DFT results

We ran r²SCAN on the recoil ejection of SiCl from the surface of Si(100)-(2×1), with one H on each dimer atom, then modified (H replaced by Cl: 0.8 per nm²) (kick along the outward normal to the group SiCl as a whole, which has 3 Si-Si bonds to the surface and whose Si lies 1.94 Å below the highest atom, 1.18 nm² cell at 0 K) and found that its mean length of its Si-Si bonds to the surface (before the kick) is 2.37 Å, its Si-Cl bond length within the group (before the kick) is 2.08 Å and its pre-recoil total Bader charge of the fragment is -0.19 e.